Relaxed structures from a DFT study of an Al vacancy near the interface of SiO2 on the polar faces of Al0.25Ga0.75N

They can include metastable forms and reference structures, such as a clean host or a free molecule. Learned potentials proposed many of the starting structures, and made any amorphous part.

A periodic cell (Al39Ga118H12N150O146Si66, charge -2, net moment 1 μB), relaxed in HSE06:
531
Lattice="11.0371 11.4701 0 -11.9201 11.4701 0 0.8757 -0.6175 24.9292" pbc="T T T"
N 2.285 8.836 0.41
N -2.987 7.177 0.496
N -9.178 8.836 0.455
N 4.635 11.086 0.548
N -3.413 18.65 0.469
N -6.854 11.06 0.603
N -2.074 4.158 0.686
N 3.287 5.713 0.688
N 0.161 6.442 0.702
N -6.057 7.93 0.701
N 5.42 7.936 0.683
N -2.515 15.621 0.673
N -5.672 16.361 0.711
N 2.855 17.183 0.728
N -0.278 17.91 0.712
N -0.725 9.56 0.847
N 7.789 10.346 0.81
N 5.799 16.362 0.752
N -1.163 21.034 0.847
N -1.102 1.138 0.926
N 1.038 3.391 0.854
N -3.695 10.318 0.855
N -10.037 11.881 0.878
N 1.445 11.875 0.865
N -1.546 12.599 0.94
N -4.695 13.371 0.877
N 6.787 13.383 0.864
N 0.595 14.857 0.859
N -7.781 14.166 0.961
N 3.694 14.167 0.952
Ga 4.099 9.306 1.119
Ga -1.18 7.707 1.237
Ga -7.388 9.3 1.23
Ga -3.895 16.885 1.239
Ga -1.635 19.182 1.248
Ga -0.317 4.694 1.342
Ga -3.448 5.403 1.257
Ga 1.933 7.02 1.253
Ga -4.259 8.51 1.318
Al -10.429 10.062 1.295
Al 1.054 10.056 1.279
Ga 6.363 11.554 1.336
Ga -8.173 12.325 1.328
Ga 3.313 12.316 1.304
Ga -0.772 16.164 1.344
Ga 1.476 18.499 1.278
Ga -2.461 2.391 1.409
Ga 2.798 3.983 1.438
Al 5.016 6.168 1.423
Ga 7.218 8.518 1.357
Al -1.992 10.852 1.444
Al 9.484 10.855 1.44
Ga -5.126 11.558 1.365
Ga -2.91 13.867 1.413
Ga 2.346 15.44 1.433
Al 4.578 17.64 1.385
Al 0.595 1.655 1.467
Al 0.155 13.117 1.464
Ga 5.47 14.637 1.506
Ga -6.007 14.66 1.511
N 3.863 9.464 3.067
N -3.445 5.448 3.244
N 4.943 5.993 3.217
N 1.958 6.998 3.237
N -1.208 7.715 3.214
N 7.344 8.544 3.205
N -7.368 9.223 3.228
N 1.078 9.983 3.196
N -3.874 16.904 3.218
N -1.598 19.173 3.214
N 0.67 21.45 3.207
N 0.626 1.64 3.326
N -0.318 4.687 3.286
N -4.318 8.477 3.263
N -2.039 10.791 3.314
N 9.479 10.825 3.305
N -5.142 11.542 3.31
N 6.347 11.572 3.282
N -8.192 12.32 3.295
N 3.282 12.344 3.277
N 0.191 13.106 3.325
N -0.744 16.151 3.287
N 4.57 17.686 3.283
N 1.548 18.479 3.259
N 2.767 3.963 3.364
N -2.936 13.867 3.354
N 8.536 13.88 3.351
N -5.99 14.633 3.415
N 5.471 14.677 3.416
N 2.368 15.47 3.365
Ga 1.022 3.427 3.949
Ga -2.088 4.209 3.927
Al 3.287 5.727 3.877
Ga 0.167 6.471 3.873
Ga -2.965 7.216 3.897
Al -6.055 7.986 3.869
Al 2.328 8.723 3.88
Ga -0.711 9.495 3.864
Ga 7.676 10.25 3.878
Ga -3.82 10.267 3.92
Ga -6.905 11.021 3.921
Ga 4.606 11.061 3.907
Ga -9.97 11.797 3.876
Ga 1.516 11.792 3.875
Ga -1.593 12.592 3.929
Ga 9.89 12.595 3.929
Ga -7.792 14.14 3.937
Ga 3.682 14.133 3.947
Ga 0.588 14.903 3.945
Ga -2.537 15.686 3.92
Al 5.881 16.444 3.924
Al -5.622 16.454 3.88
Al 2.825 17.219 3.912
Ga -0.266 17.944 3.874
Ga -3.427 18.702 3.851
Al 1.944 20.226 3.885
Ga -1.147 20.962 3.851
Ga -4.703 13.332 3.969
Ga 6.778 13.34 3.966
N 3.203 5.735 5.789
N -2.956 7.243 5.85
N -6.062 8.023 5.781
N 2.387 8.731 5.785
N -0.709 9.508 5.811
N 7.636 10.331 5.843
N -9.982 11.809 5.825
N 1.501 11.803 5.822
N -5.57 16.408 5.787
N 5.885 16.442 5.819
N 2.798 17.224 5.815
N -3.368 18.691 5.814
N 1.965 20.206 5.814
N -1.145 20.98 5.808
N 0.984 3.438 5.882
N -2.041 4.214 5.874
N 0.184 6.45 5.851
N -3.854 10.301 5.877
N -6.88 11.004 5.887
N 4.6 11.019 5.855
N -1.597 12.576 5.865
N 9.878 12.588 5.866
N -4.72 13.293 5.907
N 6.75 13.308 5.903
N -7.805 14.117 5.885
N 3.674 14.121 5.887
N 0.558 14.908 5.877
N -2.474 15.678 5.87
N -0.241 17.911 5.851
Ga 2.774 3.954 6.449
Ga 4.998 6.169 6.4
Al 1.936 6.972 6.42
N 5.411 8.014 6.36
Ga 7.245 8.515 6.407
Al -7.336 9.252 6.447
Al 4.1 9.288 6.429
Ga -2.048 10.778 6.448
Ga 9.429 10.784 6.436
Al -0.737 16.162 6.447
Al 1.489 18.449 6.421
Ga -1.614 19.202 6.443
Ga 0.61 21.5 6.445
Ga 0.613 1.621 6.469
Al -0.297 4.695 6.452
Ga -3.398 5.461 6.517
Ga -1.173 7.738 6.46
Ga -4.303 8.503 6.497
Ga 1.051 10.025 6.453
Al 6.33 11.545 6.476
Al -5.153 11.552 6.483
Ga -8.221 12.314 6.47
Ga 3.261 12.311 6.479
Ga 0.178 13.087 6.466
Ga -2.936 13.867 6.451
Ga 8.54 13.864 6.456
Ga -6.016 14.65 6.48
Ga 5.458 14.653 6.487
Ga 2.34 15.428 6.453
Ga -3.845 16.935 6.504
Ga 4.572 17.715 6.501
N -0.3 4.67 8.337
N 1.935 6.966 8.328
N -0.737 16.132 8.332
N 1.494 18.43 8.327
N 0.645 1.579 8.413
N 2.803 3.915 8.389
N -1.204 7.769 8.408
Al 5.44 7.991 8.367
N 7.233 8.504 8.419
N -7.299 9.228 8.362
N 4.095 9.316 8.353
N 1.052 10.091 8.416
N -2.045 10.765 8.386
N 9.437 10.777 8.378
N -5.161 11.571 8.379
N 6.311 11.573 8.376
N -8.249 12.353 8.43
N 3.225 12.366 8.435
N 0.205 13.046 8.41
N -2.943 13.853 8.373
N 8.533 13.856 8.377
N -6.051 14.686 8.442
N 5.423 14.697 8.444
N 2.368 15.392 8.39
N -1.636 19.231 8.396
N 0.622 21.562 8.417
N -3.445 5.444 8.469
N 5.044 6.159 8.458
N -4.345 8.478 8.462
N -3.889 16.915 8.466
N 4.621 17.715 8.496
Ga 0.127 6.464 8.934
Ga 2.374 8.766 8.944
Al 3.673 14.148 8.937
Al -7.804 14.151 8.932
Ga -0.326 17.929 8.927
Ga 1.94 20.231 8.903
Ga 1.034 3.393 9.027
Ga -2.063 4.165 9.014
Ga 3.291 5.681 9.043
Ga -3.824 10.28 8.997
Ga 7.654 10.273 9.008
Ga -6.919 11.04 9.015
Ga 4.556 11.043 9.047
Al -9.97 11.843 9.025
Al 1.508 11.833 9.035
Ga -1.614 12.573 8.963
Ga 9.866 12.57 8.968
Ga -4.715 13.379 9.015
Ga 6.764 13.368 9.019
Ga 0.588 14.859 9.026
Ga -2.513 15.64 9.007
Ga 2.837 17.154 9.026
Ga -1.16 21.001 9.047
Ga -2.964 7.237 9.103
Al -6.056 8.006 9.148
Ga -0.703 9.537 9.074
Al -5.609 16.424 9.144
Al 5.879 16.419 9.134
Ga -3.411 18.713 9.114
N -7.839 14.192 10.774
N 3.642 14.193 10.778
N 1.911 20.163 10.847
N -2.048 4.109 10.926
N 0.159 6.49 10.86
N 2.357 8.688 10.873
N -3.789 10.291 10.916
N 7.677 10.284 10.925
N -1.625 12.587 10.868
N 9.854 12.584 10.876
N -2.489 15.575 10.921
N -0.289 17.954 10.852
N 0.986 3.313 10.971
N 3.204 5.714 11.028
N -2.946 7.242 11.046
N -6.952 11.02 11.005
N 4.521 11.024 11.031
N -9.941 11.857 10.981
N 1.534 11.851 10.985
N -4.67 13.383 10.966
N 6.811 13.378 10.97
N 0.549 14.778 10.972
N 2.76 17.196 11.013
N -6.137 8.078 11.14
N -0.651 9.58 11.075
N -5.611 16.403 11.112
N 5.871 16.4 11.098
N -3.393 18.713 11.056
N -1.117 21.046 11.051
Al 1.887 6.95 11.172
Al 1.427 18.424 11.157
Al 0.542 1.551 11.543
Ga -0.28 4.676 11.513
N 5.324 8.089 11.496
Ga -2.046 10.83 11.519
Ga 9.408 10.825 11.522
Ga -5.133 11.587 11.509
Ga 6.343 11.569 11.527
Ga -8.129 12.464 11.462
Ga 3.339 12.455 11.453
Al 0.103 13.009 11.539
Al -2.904 13.842 11.538
Al 8.577 13.84 11.542
Ga -0.728 16.143 11.507
Ga 0.699 21.519 11.485
Ga 2.746 3.897 11.649
Ga 1.184 10.042 11.592
Ga 5.381 14.545 11.574
Ga -6.104 14.563 11.574
Ga 2.302 15.36 11.641
Ga -3.318 5.406 11.662
Ga -1.141 7.739 11.727
Ga -4.261 8.543 11.681
Ga 7.167 8.527 11.728
Al -7.54 9.334 11.663
Al 3.965 9.306 11.692
Ga -3.769 16.88 11.657
Ga -1.607 19.207 11.73
Ga 4.53 17.687 11.791
Ga 4.976 6.25 11.861
O -6.838 13.481 13.036
O 4.665 13.49 13.042
O -8.706 9.692 13.125
O 2.612 9.747 13.132
O 0.25 1.004 13.174
H 2.758 3.747 13.173
H -0.945 7.849 13.249
O -0.206 12.432 13.162
O -2.607 13.612 13.232
O 8.881 13.642 13.237
H 2.356 15.253 13.166
O -0.534 16.597 13.25
H -1.32 19.315 13.238
O -0.111 5.149 13.253
O -4.993 11.4 13.28
O 6.513 11.386 13.297
O -2.796 5.258 13.385
O -3.22 16.714 13.374
O -3.954 8.928 13.451
O 7.675 8.937 13.464
O 4.536 17.538 13.624
O 4.923 5.888 13.685
O -2.396 11.051 13.712
O 9.104 11.087 13.737
Si -1.623 12.56 13.933
Si 9.866 12.589 13.94
Si -3.976 10.424 14.023
Si 7.538 10.415 14.041
Si -1.405 5.246 14.188
Si -1.833 16.7 14.179
O 3.313 7.703 14.636
Si 4.781 13.749 14.647
Si -6.71 13.757 14.64
Si -8.432 9.257 14.703
Si 2.989 9.275 14.682
O 2.824 19.141 14.716
O -5.508 14.862 14.796
O 5.935 14.906 14.808
O 4.352 10.085 14.916
Si 4.12 6.333 14.994
O -7.041 9.996 14.982
Si 3.707 17.808 14.976
O -1.303 4.029 15.244
O -1.403 6.562 15.174
O -8.169 14.233 15.153
O 3.298 14.155 15.159
O -1.745 15.473 15.227
O 2.576 16.666 15.232
O -1.822 18.011 15.168
O 2.934 5.262 15.333
O -0.852 1.481 15.482
O -6.341 12.48 15.55
O -1.291 12.926 15.472
O -4.524 10.516 15.555
O 6.919 10.46 15.554
O 5.205 12.496 15.561
O 1.162 3.223 15.711
O 0.725 14.683 15.689
O 1.867 9.509 15.827
O -9.578 9.565 15.81
Si 5.379 10.92 15.839
Si 2.258 15.194 15.819
Si 2.687 3.753 15.853
O -3.728 5.583 15.92
Si -6.074 10.928 15.869
O -4.162 17.051 15.901
Si -0.405 2.96 16.017
Si -0.844 14.411 16.003
Si -4.785 15.537 16.081
Si 6.689 15.538 16.097
O -6.417 6.535 16.343
Si -2.535 6.663 16.301
Si -2.964 18.127 16.284
O 5.038 6.566 16.359
O 8.653 8.253 16.526
O -2.854 8.256 16.55
O -0.986 21.119 16.639
O -0.576 9.646 16.666
O 7.714 14.474 16.747
O -3.767 14.48 16.759
Si 0.542 20.867 17.15
Si 0.954 9.375 17.167
O -5.979 15.73 17.162
O 5.513 15.716 17.201
Si 9.488 9.385 17.344
O 4.901 10.576 17.34
O 2.982 3.747 17.423
Si -2.02 9.385 17.374
O -6.515 10.6 17.38
O 2.542 15.254 17.387
O -0.845 3.052 17.587
O 8.627 10.736 17.623
O -1.279 14.508 17.573
Si 5.593 5.752 17.678
O -2.883 10.731 17.666
Si 5.159 17.216 17.686
O -2.449 17.635 17.739
O -2.009 6.17 17.752
O 1.054 7.922 17.924
O 0.653 19.412 17.905
Si -2.397 2.957 18.085
Si -2.829 14.431 18.087
O -10.036 10.541 18.223
O 1.428 10.526 18.226
O -4.554 6.272 18.514
O 6.926 6.264 18.503
O 4.395 5.614 18.744
Si 2.69 16.075 18.746
O 3.95 17.097 18.741
Si 3.134 4.594 18.766
O -2.026 20.38 18.84
Si -3.042 5.77 18.934
O -1.609 8.905 18.868
Si -6.523 11.028 18.934
Si 4.942 11.006 18.894
O 8.445 13.048 18.877
O -3.018 13.055 18.89
Si -3.479 17.243 18.926
O 1.831 5.53 18.974
Si -3.437 11.511 18.998
Si 8.041 11.496 18.953
O 1.391 17.012 18.96
O -2.887 4.157 19.075
O -7.419 12.37 19.122
O 4.059 12.355 19.11
O -3.311 15.632 19.077
O -5.005 11.42 19.242
O 6.469 11.387 19.162
Si 1.381 7.052 19.279
Si 0.951 18.537 19.266
Si -10.227 11.094 19.748
Si 1.252 11.088 19.749
O 3.39 3.429 19.841
O -7.023 9.736 19.797
O 4.457 9.72 19.776
O 2.944 14.892 19.802
O 1.669 12.635 19.948
O 2.113 1.168 19.961
O 2.612 7.805 19.997
O 2.182 19.276 20.002
Si -8.329 13.32 20.09
Si 3.15 13.316 20.068
Si -1.511 9.834 20.201
Si 9.97 9.839 20.174
O -0.275 10.86 20.18
O 11.195 10.879 20.158
O -2.563 6.49 20.291
O 0.104 6.872 20.28
O -2.798 10.786 20.298
O 8.668 10.771 20.258
O -2.999 17.973 20.275
O -0.331 18.357 20.258
Si -8.204 9.101 20.717
Si 3.278 9.095 20.705
O -9.339 10.247 20.793
O 2.156 10.255 20.788
Si -1.284 7.116 21.067
Si -1.718 18.594 21.053
O -1.412 8.709 21.332
O -1.842 20.189 21.307
O -7.58 13.343 21.511
O 3.901 13.364 21.489
O -6.13 11.208 22.111
O 5.346 11.225 22.081
O 3.634 8.648 22.226
O -7.838 8.652 22.237
O -1.388 6.458 22.57
Si -6.668 12.625 22.61
Si 4.802 12.634 22.591
O -1.811 17.937 22.555
O 5.359 4.188 23.203
O 1.539 7.32 23.23
O -5.331 8.637 23.181
O 6.147 8.639 23.17
O 4.921 15.679 23.233
O -0.001 4.295 23.285
O 2.769 4.726 23.302
O -3.133 15.543 23.345
O -0.436 15.753 23.279
O 2.324 16.177 23.35
O 1.131 18.778 23.253
O -1.252 1.93 23.374
O -2.696 4.1 23.39
O -4.079 6.26 23.41
O -5.476 13.408 23.373
O -1.691 13.385 23.368
O 5.993 13.42 23.362
O -4.497 17.738 23.392
O 1.565 0.874 23.509
O 4.704 6.607 23.523
O 8.753 8.35 23.535
Si 2.687 8.38 23.54
Ga 6.052 10.384 23.506
O 7.791 10.918 23.521
O 1.11 12.348 23.516
O -2.742 8.331 23.576
O 2.013 9.873 23.649
O -1.14 10.347 23.639
Ga -5.456 10.375 23.552
O 10.357 10.36 23.603
O -3.711 10.901 23.584
O 4.24 18.086 23.558
Si 2.268 19.847 23.562
Ga 1.209 5.573 23.68
Si -2.524 6.747 23.691
O -9.448 9.865 23.677
O 3.683 12.137 23.727
Ga -4.895 15.195 23.726
Ga 6.58 15.19 23.735
Ga 0.756 17.038 23.695
Si -2.948 18.24 23.681
Si -1.261 3.468 23.801
Si 4.22 5.078 23.83
Si 6.169 7.233 23.845
O -7.783 12.123 23.751
Si -1.707 14.929 23.786
Ga -0.184 0.598 23.884
Si -5.326 7.238 23.858
Ga -0.634 12.06 23.894
Si 3.77 16.551 23.859
Si -2.61 9.854 24.019
Si 8.884 9.87 23.988
Si 2.282 11.415 24.039
Si -9.192 11.413 24.053
H 1.94 2.75 24.76
H 0.092 9.041 24.758
H -3.856 12.726 24.783
H 7.629 12.739 24.769
H 1.498 14.218 24.765
H -0.342 20.513 24.757
H -6.811 13.587 24.879
H 4.664 13.59 24.87
